interstitial H near the interface of SiO2 on relaxed Si0.25Ge0.75(001), 8.6 Å into the Si0.25Ge0.75 from interface 1, bonded to 1 Ge + 1 Si at charge +1, bonded to 1 Si at charge -1
functional: hybrid DFT (HSE06)
remark: one site in one model; this method missed its lab check
+1/-1 CTL relative to the Si0.25Ge0.75 VBM: 0.35 eV
trap level (+1/-1) below E_C of Si0.25Ge0.75: 0.48 eV
defect level (+1/-1) above E_V of a-SiO2: 4.72 eV
E_CBM(a-SiO2) − ε(+1/-1): 2.75 eV